crystal & symmetry & system & functional & E_rel (reference: R3̄m ordering, 29% unlike pairs) [meV/atom] \\
\hline
Pb₇S₄Se₃ & R3̄m & R-3m order with 43% unlike pairs & GGA-PBE & 0.046 \\
Sc₄Al₃N₇ & R3̄m & R-3m order with 14% unlike pairs & MACE-MPA-0 (machine-learned potential) & 7.674 \\